First-principles data

Compound; Space group; System; Functional; Remark; Result
InCl3 + (CH3)2NNH2 → In(CH3N(CH3)NH)Cl2 + HCl (protonolysis, gas phase); -; -; ωB97X-D3(BJ); -; "reaction entropy change ΔS at 298 K and a pressure of 1 bar -16.2 J/(mol K); ZPE correction to ΔH_rxn -13.8 kJ/mol"
C; Fd-3m, No. 227; substitutional Si paired with a single vacancy (Si_C–Va_C), net spin 1 μB at charge -1 and 0 μB at charge -2; DD-r²SCAN; such values missed their lab check; "photoluminescence linewidth at 0 K for recombination of a conduction-band electron with the defect in charge state -1 0.22 eV; emission bandwidth at 0 K for hole capture by a center of charge -2 0.21 eV"
amorphous indium gallium zinc oxide with an atomic ratio of In:Ga:Zn = 3:2:1; -; "In atom (bonded to 6 O; 2.82 Å from the defect) at interstitial H (charge -1; as H on metal; nearest metals In at 1.9 Å, In at 2.2 Å, In at 2.7 Å, In at 2.8 Å and Ga at 2.9 Å)"; r²SCAN; "not checked against measurements; a learned potential made the glass; usually not the lowest form at this charge; without the cell's charged background, about 0.2 eV higher per unit of positive charge; with the core hole its sign may differ"; "initial-state indium 1s core-electron binding energy minus its mean value in the film without defects -0.23 eV; ΔE_B(In 1s, initial state) with respect to the same site in the defect-free cell 0.00 eV"
amorphous indium gallium zinc oxide with an atomic ratio of In:Ga:Zn = 1:1:4; -; "O atom (bonded to 1 In and 3 Zn; 3.74 Å from the defect) at interstitial H (charge -1; as a hydroxyl; nearest metals Zn at 2.3 Å, Zn at 2.5 Å, Zn at 2.5 Å, Zn at 2.6 Å and Zn at 2.9 Å)"; r²SCAN; "not checked against measurements; a learned potential made the glass; metals trap two of the electrons, and in HSE06 such forms are almost never as stable as charge +1; includes a lasting rearrangement of the glass; without the cell's charged background, about 0.2 eV higher per unit of positive charge; with the core hole its sign may differ"; "initial-state oxygen 1s core-electron binding energy minus its mean value in the film without defects -0.09 eV; ΔE_B(O 1s, initial state) with respect to the same site in the defect-free cell -0.01 eV"
O diffusion along the Σ7 (111) twist grain boundary in fcc Cu; -; -; GGA-PBEsol; the same calculation in r2SCAN missed its lab check; "E_m of interstitial O along [3-2-1] 0.90 eV; E_m of interstitial O along [14-5] 0.90 eV"
lone CH4 molecule on free-standing monolayer h-BN with a 10-atom double-hexagon pore, one H bonded to each of its 8 edge atoms; -; the relaxed defect's two sides differ, and one is called the upper; r²SCAN+rVV10; r2SCAN+rVV10 missed its lab check on the few such cases measured; "adsorption energy (in its physisorption well on the upper side on the way in, negative if bound) -0.136 eV; barrier to pass through the sheet from its deepest physisorption well 0.50 eV"
gas-phase reaction Ni(C5Me5)2 → Ni(C5Me5) + C5Me5; -; -; a collision-limit estimate on PBE0-D3(BJ); "not checked against measurements; a ground state's spin is unsure"; "maximum possible log10 k∞ at 200 °C, k∞ in s⁻¹ -17.9; maximum possible log10 k∞ at 300 °C, k∞ in s⁻¹ -11.1; maximum possible log10 k∞ at 400 °C, k∞ in s⁻¹ -6.3"
β-Si3N4; P6_3/m, No. 176; interstitial Mg (Mg_i), charge +2; r²SCAN + T-matrix; "not checked against measurements; the defect's scattering is probably a little low; a charged defect's resonance can depend on the cell's size; this method makes the pure crystal's conductivity far too high; rough, as an atom is too loosely held to be harmonic"; first (lowest) phonon-scattering resonance frequency, from phase shifts, whether sharp or broad 3.0 THz
amorphous indium gallium zinc oxide with an atomic ratio of In:Ga:Zn = 4:2:3; -; "In atom (bonded to 6 O; 3.91 Å from the defect) at an O vacancy (charge 0; the missing O was bonded to 1 In, 1 Ga and 1 Zn; nearest metals Ga at 1.7 Å, Zn at 1.9 Å, In at 2.4 Å, Zn at 3.0 Å and Zn at 3.5 Å)"; r²SCAN; "such values missed their lab check, which had only other elements; a learned potential made the glass; the sign means little, as η is near 1"; "nuclear quadrupole interaction constant C_Q(¹¹⁵In) 110 MHz; quadrupolar asymmetry parameter η_Q 0.96"
one additional O atom incorporated in an amorphous Pd80Si20 matrix; -; in one cell, at the most stable site, with nearby atoms Si 1.66, Pd 2.23, Pd 2.27, Pd 2.44 Å away, without zero-point energy; RPBE on rescaled r²SCAN geometries; "not checked against measurements; a learned potential made the glass"; incorporation energy per atom at the most stable site (triplet O2 gas reference) -0.49 eV
amorphous In-Zn-O with In:Zn = 1:3; -; "Zn atom (bonded to 4 O; 2.34 Å from the defect) at an O vacancy holding two H (charge +2; as one H on metal and a hydroxyl; the missing O was bonded to 1 In and 3 Zn; nearest metals In at 1.9 Å, Zn at 2.2 Å, Zn at 2.2 Å, Zn at 2.3 Å and In at 3.3 Å)"; r²SCAN; "such values missed their lab check; a learned potential made the glass"; "⁶⁷Zn quadrupolar coupling constant C_Q 28.7 MHz; quadrupolar asymmetry parameter η_Q 0.04"
chd adsorbed on Rh(111) precovered with 1.9 (MeCp) per nm²; -; 1.57 nm² cell, chd: 1,3-cyclohexadiene; RPBE//rev-vdW-DF2; the same calculation in rev-vdW-DF2 missed its lab check on clean surfaces; adsorption energy E_ads (negative = bound) -0.06 eV
α-Ga2O3 (R-3c) doped with Mo on 6.25% of the Ga sites (2.6×10²¹ cm⁻³); -; periodic array of neutral dopants, at the undoped r2SCAN lattice, no spin-orbit coupling; TASK on r²SCAN geometries; not checked against measurements; "calculated average energy above E_v of the dopant-induced gap band in the majority-spin channel 3.01 eV; calculated minimum energy E_min of the impurity-derived majority-spin gap states (vs. VBM) 2.95 eV; calculated upper limit of the majority-spin band of impurity gap states above the valence-band maximum (VBM) 3.12 eV; filling fraction of the dopant-induced majority-spin band in the gap 100 %; Mo contribution to the majority-spin impurity band in the band gap 79 %; fraction of the majority-spin in-gap impurity band localized on the nearest neighbors of Mo 13 %"
antipolar orthorhombic (Pbca) ZrO2 with Ba on 6.25% of the cation sites and compensating vacancies on 3.12% of the O sites; -; clamped to the polar phase's (111) plane at -2% biaxial strain, in its own lowest orientation, one quasi-random Zr30Ba2O62 cell; LDA; not checked against measurements; energy relative to the polar orthorhombic Pca2_1 film -32.4 meV per formula unit
abstraction reaction RuH2(PF3)4 + CH3 → RuH(PF3)4 + CH4 in the gas phase; -; -; PBE0-D3(BJ)//ωB97X-D3(BJ); the same calculation in ωB97M-V missed its lab check on activation energies; enthalpy barrier at 298 K with respect to the free reactants on the doublet potential energy surface -7.0 kJ/mol
pristine Pt(111); -; "Co atom (in C6H5CoO; bonded to 6 C, and to 2 Pt of the surface) of the adsorbed product of the step CoCp(CO)2 → Co(C5H5)(CO)* + CO*, coverage 0.94 per nm²"; r²SCAN on r²SCAN+rVV10 geometries; "not fully relaxed in its magnetic state; the product may have lower forms"; "Bader effective charge of cobalt in the ground state 0.63 e; Co Bader charge (core-hole state, incl. hole charge) 0.46 e; core-hole-induced increase in the adsorbate's Bader electron count (overestimates CT) 1.10"